Calculated properties

saddle point for the gas-phase NiCl2 + SiH2Cl2 → Ni(SiHCl2)Cl + HCl silylation reaction, triplet PES by ωB97X-D3(BJ) → Ni-Cl distance (breaking bond) 2.35 Å, Mayer bond order of the scissile nickel–chlorine bond 0.55, H-Si distance (breaking bond) 2.03 Å, Mayer bond order of the scissile hydrogen–silicon bond 0.24, bond-forming Ni···Si distance 2.34 Å, Mayer bond order of the incipient Ni···Si bond 0.65